Calculated properties

SevenNet-0+D3(BJ) (machine-learned potential) gives YScNb2O8 [P2] a θ$_{D}$ from elastic constants of 392.0 K.
When ZnO (wurtzite, P63mc) is measured, the electron affinity is 4.35 eV. PBE0@PBE predicts that the (110) surface of ZnO [F-43m] (6.4 Å film) has an EA of 4.08 eV.